Sr-Ag compound Sr₇Ag₃ (P6₃mc), In_Ag, 1 out of 12 by HSE06 => ΔE_sub -0.28 eV
lanthanum tin iodide La₅Sn₃I (P6₃/mcm), Te_I, 1 out of 4 by r²SCAN => ΔE_sub -0.51 eV
Cu3N (Pm-3m), F substituting for N, 1 in 8 by PBEsol (remark: doubtful: two programs disagree under PBEsol) => ΔE_sub -1.60 eV
Sr-Ru-Ir-Ga compound SrRu₂IrGa₄ (R3̄m), Mn_Ir, 1 out of 4 by PET-OMat-S (machine-learned potential) => ΔE_sub 0.42 eV
indium gallium aluminum antimonide In₂GaAlSb₄ (P4̄m2), Zn_Ga, 1 out of 4 by HSE06 (remark: doubtful: it includes the strain energy of another functional's geometry) => ΔE_sub 0.66 eV
lanthanum iridium tin germanide LaIr₂SnGe (Cmme), Co_Ir (5-fold site), 1 out of 12 by MACE-MPA-0 (machine-learned potential) => ΔE_sub 0.56 eV
W-Mo-Ni compound WMoNi₂ (P4/mmm), Zr_W, 1 out of 8 by HSE06 (remark: doubtful: it includes the strain energy of another functional's geometry) => ΔE_sub -1.00 eV
Ta2PdS6 (C2/m), W substituting for Ta, 1 in 6 by r2SCAN+SOC (remark: doubtful: it includes the strain energy of another functional's geometry) => ΔE_sub 2.03 eV